Simulation summary

With HSE06, we obtain for orthorhombic HfSn2 (Cmcm) (-2.25% biaxial strain parallel to (001)) an electronic DOS in a window of about ±0.2 eV centered on the Fermi energy of 0.279 states/eV per atom, a strain energy of 10.54 meV per atom and an avg. in-plane stress (+ = tension) of -3.436 GPa.
Calculations on rhombohedral PbSi7 (R3) with MS2 yield an electronic DOS in a window of about ±0.2 eV centered on the Fermi energy of 0.097 states/eV per atom.
With HSE06, we obtain for orthorhombic Mg2GaPN4 (Pmn2_1) a theoretical band gap of 4.06 eV.
With PBEsol, we obtain for Ti3Zn2Ga (P4/mmm) (remark: without LO-TO splitting) a maximum zone-center phonon frequency (no LO-TO splitting) of 264 cm^-1.